Simulation summary

aminated monoclinic HfO2(001) with 3.8 × 10¹⁴ cm⁻² bridging NH2 and 3.8 × 10¹⁴ cm⁻² bridging OH, surface Hf atom (bonded to 5 O and N, and to O of the adsorbate; 1.3 Å below the adsorbate-free surface's top heavy atom) beside reacted W(CO)6 (turned into C6H2NO6W (with NH2 from the slab, on Hf)), surface concentration Γ = 0.95 nm⁻²; HSE06 ΔSCF on r²SCAN+rVV10 geometries (remark: its lab check passed, but had no case like this; the surface is metastable, as it has a lower form; other products may be lower; less sure for a transition metal in a compound); Hf 4f7/2 binding energy shift relative to the substrate peak: -0.15 eV